Computed values

## Co2NiAl3 (space group C2/m), -4.5% (001) biaxial strain
r²SCAN results
remark: without LO-TO splitting
highest Γ-point phonon frequency: 466 cm-1

## Li2GaAlO4 (space group I-4)
HSEsol results
remark: without LO-TO splitting
highest Γ-point phonon frequency: 753 cm-1

## ZnCdSe2 (space group P-4m2)
vdW-DF-C09 results
remark: without LO-TO splitting
highest Γ-point phonon frequency: 225 cm-1

## CaLaAgGa (space group F-43m), on the lattice of CaLaCuGa
r²SCAN results
remark: without LO-TO splitting
highest Γ-point phonon frequency: 183 cm-1